DFT results

HSE06 ΔSCF on r²SCAN+rVV10 geometries predicts that a surface Zn atom (bonded to 3 O, and to O of the adsorbate; level with the adsorbate-free surface's top heavy atom) beside the adsorbed product of the step MeOH → OMe* + H* (MeOH dissociates at a bond to H) on clean wurtzite ZnO(101̄0) (coverage 0.75 per nm²) (remark: the product may have lower forms) has a Zn 2p3/2 relative binding energy (substrate line set to zero) of 0.64 eV. PBEsol ΔSCF on r²SCAN+rVV10 geometries predicts that a surface Zn atom (bonded to 3 O, and to O of the adsorbate; 0.8 Å below the adsorbate-free surface's top heavy atom) beside the adsorbed product of the step O-Sn(OMe)3* + H2O → O-Sn(OH)(OMe)2* + MeOH (earlier: Sn(OMe)4 monomer binds at O-H and loses OMe as MeOH) on amorphous InGaZnO₄ with 6.9 OH groups/nm² (coverage 0.86 per nm²) (remark: its lab check passed, but had no case like this; one small patch, and a learned potential made the glass; the surface is metastable, as it has a lower form; the product may have lower forms) has a Zn 2p3/2 relative binding energy (substrate line set to zero) of 0.53 eV.